| Crystal | Symmetry | System | Method | Remark | Result |
|---|---|---|---|---|---|
| PtSn2S3Se3 | P3m1, trigonal | uniaxial strain ε = +1.2% along [0001] | rVV10 | without LO-TO splitting | highest Γ-point phonon frequency 303 cm-1 |
| Fe3PtNi2 | Cmmm | - | MACE-MPA-0 (machine-learned potential) | - | lowest q = 0 optical phonon frequency ν_opt (minus sign if imaginary) 120.7 cm-1 |
| Ni2Mo | Cmcm, orthorhombic | - | HISS | - | calculated band gap Eg 0.0 eV |
| Mo2NbTa | C2/m, monoclinic | - | optB88-vdW | - | DOS near EF (about ±0.2 eV) 0.692 states/eV per atom; mean Fermi velocity ⟨vF⟩ 6.590 10⁵ m/s |
| Ni2Ir3 | C2/m, monoclinic | - | r2SCAN | - | lowest q = 0 optical phonon frequency ν_opt (minus sign if imaginary) 131.9 cm-1 |
| GaAl2PdSr2 | P-6m2, hexagonal | - | BLYP | - | DOS near EF (about ±0.2 eV) 0.698 states/eV per atom |
| Pb2HfBaO6 | P4mm, tetragonal | - | mBJ | - | calculated band gap Eg 1.0 eV |
| Hf3S4Te2 | C2/m | - | mBEEF | - | DOS near EF (about ±0.2 eV) 0.119 states/eV per atom |